RPBE//r2SCAN+rVV10 predicts that the etch step I(g) → I (on its neighbour Si), with the surface's Si-Si parted (the first reaction of I• near the Si-Si chain bond of (*Si)(*SiH)2SiI) on Si(110), with one H on each top Si atom (1.25 nm² cell) (remark: r2SCAN+rVV10 missed its lab check on barriers; a barrierless path may exist; another bond may react more easily; semilocal DFT tends to lower or remove radicals' barriers; without the halogen atom's spin-orbit coupling) has a ΔETS (relative to the separated reactants) of 0.14 eV.

r2SCAN+rVV10 predicts that the reaction N-H* + SiHCl3 → N-SiCl3* + H2 on amorphous Si3N4 with surface densities of 4.3 NH2 and 4.3 NH per nm² (1.16 nm² of surface per supercell) (remark: this method missed its lab check on barriers; its edge-sharing tetrahedra may be unusually reactive; one patch of a glass that a learned potential made; other bonds change too; the slab has a lower form) has a saddle-point energy relative to the isolated reactants of 0.00 eV.

optB88-vdW//r2SCAN+rVV10 predicts that the reaction Mo(NMe2)4 → C8H23MoN4* + H* (by C-H scission; Mo(NMe2)4 = tetrakis(dimethylamido)molybdenum) at a full inhibitor layer of (dimethylamino)trimethylsilane (bound by SiMe3(NMe2) → SiC5H14N* + ½ H2; 2.0 per nm²) on bare W(110) (1.48 nm² cell) (remark: not checked against measurements; an unconfirmed saddle) has a saddle-point energy relative to the isolated reactants of 0.81 eV, an activation energy from the adsorbed state of 1.61 eV and an inhibitor-induced shift in transition-state energy (inhibited minus uninhibited surface, each at its best site) of 4.45 eV.

r2SCAN+rVV10 gives the reaction Si-O + H2S → Si-SH + H-O of one molecule with one Si-O bond in SiO2 in the amorphous state (one site chosen for a low-lying TS, d(Si–O) = 1.63 Å, ∠Si–O–Si = 117°, 4 O on the attacked Si, 2 Si on the leaving O) (remark: barely checked against measurements; a learned potential made the glass; probably about 0.2 eV too low, to judge by coupled cluster on molecules) a barrier height ΔE‡ relative to the infinitely separated molecule and glass of 1.10 eV and an E_act with respect to the molecule's most favorable state next to the bond of 1.38 eV.

optB88-vdW//r2SCAN+rVV10 gives the reaction [C2H2N3]* + Mo(CO)6 → [C2H2N3]Mo(CO)5* + CO at a full inhibitor layer of 1,2,4-triazole (bound by triazole + OH* → C2H2N3* + H2O; 2.7 per nm²) on a-Al2O3 (7.2 OH/nm²) (1.11 nm² of surface per supercell) (remark: not checked against measurements; an unconfirmed saddle; one patch of a glass that a learned potential made; the slab has a lower form) a saddle-point energy relative to the isolated reactants of 0.77 eV and an activation energy from the adsorbed state of 1.72 eV.

ωB97M-V//r2SCAN+rVV10 gives the reaction O-[C3H9Si]* + Ru(EtCp)2 → O-Ru(EtCp)* + [C3H9Si]EtCp (Ru(EtCp)2 = bis(ethylcyclopentadienyl)ruthenium) at a full inhibitor layer of (dimethylamino)trimethylsilane (bound by SiMe3(NMe2) + H* → SiC3H9* + C2H7N; 2.5 per nm²), less one molecule per cell, on a-HfO2 (6.7 OH/nm²) (1.19 nm² of surface per supercell) (remark: not checked against measurements; a higher saddle may lie on the way; an unconfirmed saddle; one patch of a glass that a learned potential made) a saddle-point energy relative to the isolated reactants of 3.64 eV and an activation energy from the adsorbed state of 4.86 eV.

r2SCAN+rVV10 predicts that the reaction Si-N + H2 → Si-H + H-N of one molecule with one Si-N bond in silicon-rich hydrogenated amorphous silicon nitride (SiN:H) with 13% H (modelled as Si52N56H16) (mean over 3 typical bonds) (remark: barely checked against measurements; the glass is a bond-switching model; probably about 0.2 eV too low, to judge by coupled cluster on molecules; at some sites the attacked bond doesn't fully break; at some sites a higher saddle may lie on the way) has a barrier height ΔE‡ relative to the infinitely separated molecule and glass of 2.47 eV and an E_act with respect to the molecule's most favorable state next to the bond of 2.35 eV.

RPBE//r2SCAN+rVV10 predicts that the reaction Ru(EtCp)(NC4H4) → C11H12NRu* + H* (by C-H scission; Ru(EtCp)(NC4H4) = (ethylcyclopentadienyl)(pyrrolyl)ruthenium) on bare Ru(0001) (1.01 nm² cell) (remark: r2SCAN+rVV10 missed its lab check on barriers; crowded by its periodic images) has a saddle-point energy relative to the isolated reactants of -0.23 eV.

PBE0-D3(BJ) on r2SCAN+rVV10 geometries predicts that the reaction Ge-O + H2 → Ge-H + H-O of one molecule with one Ge-O bond in GeO2 in the amorphous state (one site chosen for a low-lying TS, d(Ge–O) = 1.77 Å, ∠Ge–O–Ge = 116°, 4 O on the attacked Ge, 2 Ge on the leaving O) (remark: barely checked against measurements; a learned potential made the glass; probably about 0.2 eV too low, to judge by coupled cluster on molecules; reducing the cations instead may be far more favourable) has a barrier height ΔE‡ relative to the infinitely separated molecule and glass of 1.36 eV and an E_act with respect to the molecule's most favorable state next to the bond of 1.49 eV.

rev-vdW-DF2//r2SCAN+rVV10 predicts that the reaction Mo(NMe2)4 → C8H23MoN4* + H* (by C-H scission; Mo(NMe2)4 = tetrakis(dimethylamido)molybdenum) at a full inhibitor layer of butanethiol (bound by BuSH → C4H9S* + ½ H2; 5.9 per nm²), less one molecule per cell, on Mo (110), bare (1.54 nm² of surface per supercell) (remark: not checked against measurements; a higher saddle may lie on the way; an unconfirmed saddle) has a saddle-point energy relative to the isolated reactants of 3.11 eV and an inhibitor-induced shift in transition-state energy (inhibited minus uninhibited surface, each at its best site) of 6.65 eV.

PBE0-D3(BJ) on r2SCAN+rVV10 geometries gives the reaction Si-O + HF → Si-F + H-O of one molecule with one Si-O bond in methylated silica glass (SiCOH) with equal numbers of methyl groups and Si atoms (simulation cell Si22C22O33H66) (representative scissile bond of 1.63 Å, attacked Si center bearing 3 O and 1 C, departing O 2-fold coordinated by Si with a bond angle of 133°) (remark: barely checked against measurements; the glass is a bond-switching model; probably about 0.2 eV too low, to judge by coupled cluster on molecules) a barrier height ΔE‡ relative to the infinitely separated molecule and glass of 1.03 eV and an E_act with respect to the molecule's most favorable state next to the bond of 1.20 eV.

optB88-vdW//r2SCAN+rVV10 gives the reaction Mo(C6H6)2 → C12H11Mo* + H* (by C-H scission, with the H going to the surface's N) on clean (100)-oriented TiN surface (1.16 nm² of surface per supercell) (remark: r2SCAN+rVV10 missed its lab check on barriers; a structure isn't fully relaxed) a saddle-point energy relative to the isolated reactants of 0.31 eV.